DFT results

Formula & Space group & System & Functional & Result \\
\hline
Ta3Mo4Cr & P4/mmm & - & HSE & density of states within about 0.2 eV of the Fermi level 0.417 states/eV per atom \\
Ga2SeS & Pm & freestanding sheet, number of layers: 1 & DFT-LDA & calculated smallest direct gap 2.166 eV \\